formula, space group, theory, result
Y₂Au, Pnma, r²SCAN, ρ_calc 7.85 g/cm^3; cohesive energy Ec 4.60 eV per atom; N(EF) 0.84 per eV per atom
Y₃CuSiS₇, P6₃, r2SCANh, computed VBM–CBM gap 2.70 eV